Computed values

ordered GaP0.5Sb0.5 (R3m, no. 160) by PBE => a-axis lattice constant 4.146 Å, cell parameter along the c axis 20.39 Å, mass per unit volume 4.796 g/cm³, nearest-neighbor distance averaged over all atoms 2.465 Å